LaBiAl2O6 [Imm2], -1.5% uniaxial strain along [100] / DFT-HSE06 / longest distance from Bi to its first shell of neighbours 3.040 Å / mean transverse strain 0.295 %
BiAg₂AsO₆ [C2, No. 5], +2.4% uniaxial strain parallel to [100] / DFT-r2SCAN / longest distance from Bi to its first shell of neighbours 2.150 Å / mean transverse strain -1.014 %
Bi₂Ni [C2/m, No. 12], +1.6% uniaxial strain parallel to [001] / DFT-r2SCAN / longest distance from Bi to its first shell of neighbours 2.985 Å / mean transverse strain -0.410 %
Ta₂BiInO₈ [P1̄, No. 2], under biaxial strain of +0.8% in the (001) plane / DFT-HSE06 / longest distance from Bi to its first shell of neighbours 2.927 Å / strain normal to the (001) plane -0.666 %
ScBiSb2Se2Te4 [Pm], +1.5% biaxial strain in the (010) plane / r2SCAN+D3(BJ) / longest distance from Bi to its first shell of neighbours 3.269 Å / strain normal to the (010) plane -0.569 %
CoAuBi3 [P21/m], +1% biaxial strain in the (001) plane / DFT-r2SCAN / longest distance from Bi to its first shell of neighbours 3.024 Å / strain normal to the (001) plane -1.166 %